When SbGa3P4 (I-42m) is calculated with GGA-PBEsol (remark: doubtful: the cell is unstable against strain in DFT), the C11 is 78.58 GPa, the C12 is 59.20 GPa, the C13 is 58.28 GPa, the C33 is 79.11 GPa and the C44 is -105.9 GPa.
We ran r²SCAN on hcp Hf (P63/mmc, No. 194) (remark: doubtful) and found that its mean magnitude of the group velocity on the Fermi surface is 4.384 10⁵ m/s.